| crystal | case | functional | remark | result |
|---|---|---|---|---|
| gas-phase dissociative ionization e⁻ + MnCp(CO)(NH3) → MnCp(NH3)⁺ + CO + 2 e⁻ | - | ωB97M-V//ωB97X-D3(BJ) | not checked against measurements; a ground state's spin is unsure | thermodynamic threshold energy at 0 K 5.61 eV |
| antiparallel bilayer of H-WTe2 on GaS sliding from AbbA BaB to AbbA CbC stacking | sites lettered from the bottom, anions in capitals, strained to a common lattice | r²SCAN+rVV10 | not checked against measurements; the shear stress is rough | peak interlayer shear stress (out of AbbA BaB stacking) 413 MPa |